When a neutral N-site vacancy (V_N) (next to 1 Al, 1 In and 4 Mg) in Mg3InAlN4 (Cc) (relative to the pure elements, supercell of 36 atoms) is calculated with PBEsol, the formation energy E_f is 2.3 eV.

We ran HSE06 on a neutral Zr-site vacancy (V_Zr) (site 1 of 2) in Zr4NbN5 (R-3m) (relative to the pure elements, supercell of 30 atoms) (remark: doubtful: it includes the strain energy of another functional's geometry) and found that its formation energy E_f is 2.6 eV.